Simulation summary

## CrCuAu6 (P4/mmm)
r2SCAN meta-GGA results
m(Cr): 3.88 μB

## PtCrHfO6 (P42nm)
r2SCAN meta-GGA results
m(Pt): -0.04 μB
m(Cr): 1.81 μB

## TiNbVSn (F-43m)
r2SCAN meta-GGA results
m(Ti): 1.25 μB
m(Nb): 0.48 μB
m(V): -1.98 μB

## Na2MgMnF6 (P21/c)
r²SCAN+U results
m(Mn): 4.25 μB

## CsHgNpS3 (Cmcm)
r²SCAN+rVV10 results
m(Np): 3.69 μB

## Rb2MnU2Se6 (C2/m)
r²SCAN+rVV10 results
m(Mn): 4.45 μB
m(U): 2.07 μB

## antiperovskite Co3SnC
r2SCAN meta-GGA results
m(Co): 0.97 μB
m(C): 0.05 μB

## C12H9EuN2O8 (Cc)
r²SCAN+rVV10 results
m(Eu): 6.00 μB

## Cr3FeAs4 (P2/m)
r2SCAN meta-GGA results
m(Fe): 3.04 μB

## K3Cr(CN)6 (P21/c)
r2SCAN meta-GGA results
m(Cr): 2.25 μB

## inverse spinel NiFe2O4 (Imma)
r²SCAN+U results
m(Ni): 1.64 μB
lab value: NiFe2O4 (inverse spinel, Fd-3m): ordered moment = 2.22 μB (for Ni, neutron diffraction)

## Na2SrNpBr8 (P2/m)
r²SCAN+rVV10 results
m(Np): 2.96 μB

## K3Ce2PaSe6 (C2/m)
r²SCAN+rVV10 results
m(Ce): 1.13 μB
m(Pa): 1.29 μB

## YbAgS2 (I41/amd)
r2SCAN meta-GGA results
m(Yb): 0.60 μB

## RbLi4Ag3F12 (Im-3)
r2SCAN meta-GGA results
m(Ag): 0.37 μB
m(F): 0.07 μB

## Fr2RbCeCl6 (Fm-3m)
r²SCAN+U results
m(Ce): 0.99 μB